isolated system of one neutral calcium atom and one neutral tungsten atom, head-on approach along the lowest potential curve found, at the stated c.m. energy by scalar-relativistic r2SCAN (remark: not checked against measurements) → turning-point distance for a collision energy of 300 eV 0.842 Å, turning-point distance for a collision energy of 1000 eV 0.611 Å, turning-point distance for a collision energy of 3000 eV 0.4351 Å
isolated system of one neutral silicon atom and one neutral tellurium atom, head-on approach along the lowest potential curve found, at the stated c.m. energy by scalar-relativistic LDA (remark: not checked against measurements) → turning-point distance for a collision energy of 1000 eV 0.556 Å, turning-point distance for a collision energy of 3000 eV 0.3744 Å